Computed values

freestanding (101)-oriented HfO$_2$ thin film 4 cation layers thick, cut from the ferroelectric orthorhombic Pca2_1 phase, polarization along the c axis, (1×2) surface cell, 1 O²⁻ added to the positive side and 1 removed from the negative side per 73 Å² | HSE06 on r²SCAN+rVV10 geometries (remark: not checked against measurements; it may have no barrier to the lower form; only metastable; the k-mesh can miss a band edge) | ionisation potential at the positive polar surface: 6.87 eV | IE of the P⁻ face: 6.90 eV | electron affinity of the positive polar surface: 2.57 eV | electron affinity of the negative polar surface: 2.60 eV | calculated E$_{gap}$ (counting any surface states): 4.30 eV
substrate-free ZrO$_2$ film 8 cation layers thick, cut parallel to the ($\bar{1}$01) plane of the monoclinic P21/c crystal, biaxial strain ε = +1.5%, bare surfaces | r²SCAN+rVV10 (remark: not checked against measurements; the k-mesh can miss a band edge) | energy from the valence band maximum to the vacuum level (average of both surfaces): 6.62 eV | depth of the conduction band minimum below the vacuum level, averaged over both faces: 2.24 eV | calculated E$_{gap}$ (counting any surface states): 4.38 eV
a free-standing (001) film of 6 cation layers cut from antipolar orthorhombic (Pbca) Hf0.5Zr0.5O2, indexed on a 10.0 × 5.2 × 5.1 Å cell, Hf and Zr in alternate planes, at +1.5% biaxial strain, bare | r²SCAN+rVV10 (remark: not checked against measurements; the k-mesh can miss a band edge) | energy from the valence band maximum to the vacuum level (average of both surfaces): 8.07 eV | depth of the conduction band minimum below the vacuum level, averaged over both faces: 3.95 eV | calculated E$_{gap}$ (counting any surface states): 4.13 eV